First-principles data

formula	space group	case	experimental value	theory	remark	result
Hf2PtNiSi4	Pm	-	-	PBE	-	electronic DOS in a window of about ±0.2 eV centered on the Fermi energy 0.330 states/eV per atom
CoPtOSe	R3m, rhombohedral	+3% uniaxial strain along [11-20]	-	PBE	doubtful	electronic DOS in a window of about ±0.2 eV centered on the Fermi energy 0.455 states/eV per atom
hcp Ag	P63/mmc	+2.4% biaxial strain in the (10-10) plane	-	WC	-	electronic DOS in a window of about ±0.2 eV centered on the Fermi energy 0.288 states/eV per atom; average Fermi velocity 13.27 10⁵ m/s
simple cubic germanium	Pm$\bar{3}$m, cubic	-	-	PBE	-	electronic DOS in a window of about ±0.2 eV centered on the Fermi energy 0.481 states/eV per atom
Al$_{2}$Ru$_{4}$NbTi	P4/mmm, tetragonal	-2% biaxial strain in the (001) plane	-	PBEsol	-	electronic DOS in a window of about ±0.2 eV centered on the Fermi energy 0.569 states/eV per atom; strain energy E$_{s}$ 15.44 meV atom⁻¹; average of the two in-plane principal stresses (tension taken as positive) -8.674 GPa
Cd$_{5}$OSe$_{4}$	I4/mmm, tetragonal	-	-	PBEsol	-	electronic DOS in a window of about ±0.2 eV centered on the Fermi energy 0.099 states/eV per atom
FePd	C2/m, monoclinic	on the lattice of NiFe	unstrained FePd (CuAu (L1_0) type, ordered, P4/mmm): ordered moment 2.9 μB (for Fe, extrapolated to 0 K, neutron diffraction and magnetization)	PBE	-	electronic DOS in a window of about ±0.2 eV centered on the Fermi energy 0.635 states/eV per atom; average Fermi velocity 3.812 10⁵ m/s; degree of spin polarisation around E$_{F}$ -40.77 %; max. atomic spin moment m$_{s}$ 2.660 Bohr magnetons
Ni3Sn2Bi2	C2/m	-	-	PBE	doubtful: the k-mesh, or the interpolation on it, may be too coarse	electronic DOS in a window of about ±0.2 eV centered on the Fermi energy 0.448 states/eV per atom